* ScBi<sub>2</sub>GaO<sub>6</sub> (R3), -0.5% [0001] uniaxial strain: MACE-MPA-0 (machine-learned potential) energy relative to the unstrained cell 0.139 meV/atom, uniaxial stress, positive in tension -0.646 GPa
* perovskite KMgF<sub>3</sub>, +3% strain along [110], no Poisson relaxation: PBEsol static dielectric constant 7.4; vs experiment: unstrained KMgF3 (Pm-3m): static permittivity 5.98